Q: What does r2SCAN meta-GGA give for Pt₃LaGe (space group No. 99)?
A: The interband ε2 (0.5 eV) is 26, the interband ε2 (0.75 eV) is 30, the interband ε2 (1 eV) is 37, the interband ε2 (1.25 eV) is 35, the interband ε2 (1.5 eV) is 35 and the interband ε2 (2 eV) is 17.

Task: estimate the r2SCAN meta-GGA result for Al₃Ni₂V (space group No. 123).
Answer: log moment slope with log volume 4.24 and hydrostatic bulk modulus 141 GPa

Q: What does r2SCAN+rVV10 shifted to the HSE06 gap give for LaKP₂Se₆ (space group No. 14)?
A: The onset of direct absorption at 1 per μm is 3.10 eV, the computed onset above band gap is 0.11 eV, the onset of direct absorption at 10 per μm is 3.31 eV, the direct absorption at 589 nm is 0.00 per μm and the efficiency of an ideal solar cell 0.5 μm thick by direct absorption is 3.6 %.

Q: What does r2SCAN+U+rVV10 give for MnTlAsI₆ (space group No. 149)?
A: The quadrupole coupling size (I) is 673 MHz and the highest NQR line (I) is 182 MHz.

Q: What does r2SCAN meta-GGA give for Zn₂Au₂LaBa (space group No. 164)?
A: The mean Bader charge (Ba) is 1.27 e, the mean Bader charge (La) is 1.55 e, the mean Bader charge (Au) is -1.30 e and the mean Bader charge (Zn) is -0.11 e.

Task: estimate the r2SCAN+rVV10 result for GaBa₂AsN (space group No. 11).
Answer: plasma frequency 2.30 eV, rms Fermi velocity 3.69 ×10⁵ m/s, resistivity times mean free path 36.2 ×10⁻¹⁶ Ω m², lowest plasma frequency 1.14 eV, highest plasma frequency 3.45 eV and resistivity times mean free path along best axis 16.5 ×10⁻¹⁶ Ω m²

Task: estimate the r2SCAN+U result for MoTl₂F₆ (space group No. 164).
Answer: energy above hull 0.0 meV/atom, density 6.84 g/cm³ and formation energy with spin-orbit coupling -2.415 eV/atom

Task: estimate the r2SCAN+U result for UCs₂F₆ (space group No. 71).
Answer: electrons per atom (filled shells, Cs 5p) 5.9, band centre from the valence band top (filled shells, Cs 5p) -7.74 eV, electrons per atom (filled shells, U 6d) 1.1, band centre from the valence band top (filled shells, U 6d) -5.42 eV, electrons per atom (filled shells, U 5f) 2.6 and band centre from the valence band top (filled shells, U 5f) -1.13 eV